First-principles data

compound & symmetry & method & result \\
\hline
NiBi$_3$Te & P2$_1$/m & r²SCAN+rVV10 & interband ε$_2$ at 3 eV 20; interband ε$_2$ at 5 eV 6.9 \\
Hf$_2$Ti$_3$C$_4$ & C2/m & r2SCAN meta-GGA & interband ε$_2$ at 0.5 eV 16; interband ε$_2$ at 0.75 eV 15; interband ε$_2$ at 1 eV 20; interband ε$_2$ at 1.25 eV 22; interband ε$_2$ at 1.5 eV 19; interband ε$_2$ at 2 eV 15 \\
Nb$_6$CrGa & Pm-3 & r2SCAN meta-GGA & interband ε$_2$ at 0.5 eV 118; interband ε$_2$ at 0.75 eV 74; interband ε$_2$ at 1 eV 63; interband ε$_2$ at 1.25 eV 63; interband ε$_2$ at 1.5 eV 52; interband ε$_2$ at 2 eV 27 \\
Sc2SiSe & P4/mmm & r2SCAN meta-GGA & interband ε$_2$ at 0.5 eV 17; interband ε$_2$ at 0.75 eV 30; interband ε$_2$ at 1 eV 24; interband ε$_2$ at 1.25 eV 15; interband ε$_2$ at 1.5 eV 13; interband ε$_2$ at 2 eV 12 \\
Ta$_5$Mo$_2$ & C2/m & r2SCAN meta-GGA & interband ε$_2$ at 3 eV 19; interband ε$_2$ at 5 eV 17 \\
CaLaMg$_4$ & Imm2 & r2SCAN meta-GGA & interband ε$_2$ at 0.5 eV 82; interband ε$_2$ at 0.75 eV 69; interband ε$_2$ at 1 eV 48; interband ε$_2$ at 1.25 eV 25; interband ε$_2$ at 1.5 eV 18; interband ε$_2$ at 2 eV 10 \\
Ca$_3$Ni$_3$Zn & Cmcm & r2SCAN meta-GGA & interband ε$_2$ at 0.5 eV 62; interband ε$_2$ at 0.75 eV 43; interband ε$_2$ at 1 eV 30; interband ε$_2$ at 1.25 eV 23; interband ε$_2$ at 1.5 eV 19; interband ε$_2$ at 2 eV 14 \\
Bi$_2$Ge$_3$S$_6$ & R3m & r²SCAN+rVV10 & interband ε$_2$ at 0.5 eV 5.8; interband ε$_2$ at 0.75 eV 9.7; interband ε$_2$ at 1 eV 10; interband ε$_2$ at 1.25 eV 6.9; interband ε$_2$ at 1.5 eV 13; interband ε$_2$ at 2 eV 15 \\
SrAgSb & P-62m & r²SCAN+rVV10 & interband ε$_2$ at 0.5 eV 1.8; interband ε$_2$ at 0.75 eV 1.9; interband ε$_2$ at 1 eV 2.0; interband ε$_2$ at 1.25 eV 2.7; interband ε$_2$ at 1.5 eV 6.9; interband ε$_2$ at 2 eV 9.7 \\
BaNi5P2 & Immm & r2SCAN meta-GGA & interband ε$_2$ at 0.5 eV 61; interband ε$_2$ at 0.75 eV 32; interband ε$_2$ at 1 eV 19; interband ε$_2$ at 1.25 eV 17; interband ε$_2$ at 1.5 eV 18; interband ε$_2$ at 2 eV 16 \\
Sc$_3$TaRu$_4$ & I4/mmm & r2SCAN meta-GGA & interband ε$_2$ at 0.5 eV 26; interband ε$_2$ at 0.75 eV 18; interband ε$_2$ at 1 eV 7.0; interband ε$_2$ at 1.25 eV 6.2; interband ε$_2$ at 1.5 eV 14; interband ε$_2$ at 2 eV 21 \\
ZrMnGa & Imma & r2SCAN meta-GGA & interband ε$_2$ at 0.5 eV 61; interband ε$_2$ at 0.75 eV 44; interband ε$_2$ at 1 eV 31; interband ε$_2$ at 1.25 eV 24; interband ε$_2$ at 1.5 eV 21; interband ε$_2$ at 2 eV 18 \\
Y$_2$CBi & R-3m & r2SCAN meta-GGA & interband ε$_2$ at 3 eV 7.1; interband ε$_2$ at 5 eV 8.2 \\
Ag2GaBi & R-3m & r2SCAN meta-GGA & interband ε$_2$ at 3 eV 12; interband ε$_2$ at 5 eV 4.7 \\
CaAgAs & P-62m & r2SCAN meta-GGA & interband ε$_2$ at 0.5 eV 2.8; interband ε$_2$ at 0.75 eV 2.1; interband ε$_2$ at 1 eV 2.6; interband ε$_2$ at 1.25 eV 3.1; interband ε$_2$ at 1.5 eV 7.2; interband ε$_2$ at 2 eV 6.2 \\
Ba$_2$Au$_3$ZnGa$_4$ & P-4m2 & r2SCAN meta-GGA & interband ε$_2$ at 0.5 eV 58; interband ε$_2$ at 0.75 eV 27; interband ε$_2$ at 1 eV 23; interband ε$_2$ at 1.25 eV 24; interband ε$_2$ at 1.5 eV 25; interband ε$_2$ at 2 eV 20 \\
L12 Mn$_3$Ir & Pm-3m & r2SCAN meta-GGA & interband ε$_2$ at 0.5 eV 22; interband ε$_2$ at 0.75 eV 24; interband ε$_2$ at 1 eV 19; interband ε$_2$ at 1.25 eV 26; interband ε$_2$ at 1.5 eV 40; interband ε$_2$ at 2 eV 33 \\
SrAu$_{10}$Sn & Pmmm & r2SCAN meta-GGA & interband ε$_2$ at 0.5 eV 78; interband ε$_2$ at 0.75 eV 57; interband ε$_2$ at 1 eV 44; interband ε$_2$ at 1.25 eV 32; interband ε$_2$ at 1.5 eV 20; interband ε$_2$ at 2 eV 12 \\
PdAg$_5$Zn$_6$ & Immm & r2SCAN meta-GGA & interband ε$_2$ at 0.5 eV 46; interband ε$_2$ at 0.75 eV 14; interband ε$_2$ at 1 eV 5.4; interband ε$_2$ at 1.25 eV 2.8; interband ε$_2$ at 1.5 eV 1.8; interband ε$_2$ at 2 eV 1.1 \\
YMg7Ni5 & Imm2 & r2SCAN meta-GGA & interband ε$_2$ at 0.5 eV 104; interband ε$_2$ at 0.75 eV 54; interband ε$_2$ at 1 eV 32; interband ε$_2$ at 1.25 eV 26; interband ε$_2$ at 1.5 eV 22; interband ε$_2$ at 2 eV 15 \\
Ca$_2$Au$_2$Al$_3$ & C2/m & r2SCAN meta-GGA & interband ε$_2$ at 0.5 eV 56; interband ε$_2$ at 0.75 eV 38; interband ε$_2$ at 1 eV 24; interband ε$_2$ at 1.25 eV 24; interband ε$_2$ at 1.5 eV 24; interband ε$_2$ at 2 eV 17 \\
BaLaCu$_2$Ge$_2$ & P-3m1 & r2SCAN meta-GGA & interband ε$_2$ at 0.5 eV 24; interband ε$_2$ at 0.75 eV 31; interband ε$_2$ at 1 eV 29; interband ε$_2$ at 1.25 eV 25; interband ε$_2$ at 1.5 eV 17; interband ε$_2$ at 2 eV 7.7 \\
La$_2$Au$_3$GaGe$_4$ & P-4m2 & r2SCAN meta-GGA & interband ε$_2$ at 3 eV 15; interband ε$_2$ at 5 eV 6.4 \\
Mo3Co2N & P4132 & r2SCAN meta-GGA & interband ε$_2$ at 3 eV 23; interband ε$_2$ at 5 eV 10 \\